[r2SCAN] K2RuO2 in P-42m: net magnetic moment μ = 0.00 μ_B/atom
[r2SCAN] BaCu3Ga5 in R-3m: net magnetic moment μ = 0.00 μ_B/atom
[r2SCAN+U] La2FeVO6 in P-1 (remark: the magnetic order is undecided): net magnetic moment μ = 0.00 μ_B/atom
[r2SCAN] W4CrFePtCu in P21/m: net magnetic moment μ = 0.25 μ_B/atom